Simulation summary

Within HSE06, the point defect Bi_Te (site 1 of 5) in Se₂Te₅Zn₇ (space group No. 8) (substituted fraction x = 1/15) (remark: doubtful: it includes the strain energy of another functional's geometry) is found to have a substitution energy of 2.3 eV.

The point defect V_Zr⁰ in intermetallic SrZrPd₂ (space group No. 123) (32-atom supercell, referenced to the pure elements) was studied in r²SCAN+D3(BJ), where its formation energy equals 2.9 eV.

A (110) slab of barium zirconium tungsten nitride BaZrWN₄ (space group No. 11) (t_film = 8.0 Å) was studied in optB86b-vdW (remark: doubtful: the cells may differ in a second way, such as a distortion that only some of them made, so their differences needn't come from the stated change), where its ionization energy equals 3.9 eV.

KNa2YCl6 (space group R3) was studied in HSE06, where its lattice constant a equals 7.164 Å and its lattice constant c equals 19.50 Å.

the yttrium nickel silicide Y₆NiSi₂ (space group No. 189) was studied in HSE06, where its volume equals 25 Å³/atom.

Within r2SCAN, the (11-20) surface of Cd3S2Te (space group P3m1) (6.4 Å film) is found to have an ionization energy of 5.8 eV.

Within LDA, a (110) slab of intermetallic MgZrNi₂ (space group No. 225) (t_film = 4.4 Å) is found to have a theoretical band gap of 0.0 eV.

the platinum boride PtB (space group No. 166) was studied in r2SCAN, where its density of states within about 0.4 eV of the Fermi level equals 0.216 states/eV per atom.

Within HISS, a (100) slab of Al₂GeMgO₆ (space group No. 15) (t_film = 7.9 Å) is found to have a theoretical band gap of 5.9 eV.

The point defect Hf_Ti in zirconium titanium nitride Zr₅TiN₆ (space group No. 164) (substituted fraction x = 1/4) was studied in BEEF-vdW, where its density of states within about 0.4 eV of the Fermi level equals 0.349 states/eV per atom.

Within HSE06, Ge substituting for Sn (next to 4 Sn) in SiSn (space group I-4m2) (20% Ge) is found to have a density of states within about 0.4 eV of the Fermi level of 0.013 states/eV per atom.

BaB2VO6 (space group R-3) was studied in r²SCAN+rVV10, where its theoretical widest gap near the Fermi level equals 0.674 eV and its theoretical gap between filled and empty levels equals 0.570 eV.

Li2PdZnO4 (space group P2/m) was studied in LDA (remark: doubtful), where its hole mass (harmonic mean over directions) equals 1.228 m_e.

A two-dimensional structure of S₃Sb₂ was studied in PBEsol, where its ionization energy equals 5.4 eV.

A neutral Nb vacancy (site 3 of 3) in Nb5Ru (space group P4/mmm) (24-atom cell) was studied in vdW-DF3-opt2, where its density of states within about 0.4 eV of the Fermi level equals 0.912 states/eV per atom.

The point defect As_N (next to 3 In, 2 Sc and 1 Y) in yttrium scandium indium nitride Y₂ScInN₄ (space group No. 25) (substituted fraction x = 1/16) was studied in LDA (remark: doubtful: it includes the strain energy of another functional's geometry), where its substitution energy equals 3.0 eV.